First-principles data

crystal; case; functional; remark; adsorption energy (negative values indicate binding) [eV]
NbI5 adsorbed on the Si-terminated (10-12) face of NbSi2 after preadsorption of 3.3 N(CH3)2 species per nm²; 1.53 nm² cell; rev-vdW-DF2; "this method missed its lab check on clean surfaces; the search may have missed a lower arrangement of the layer"; -2.67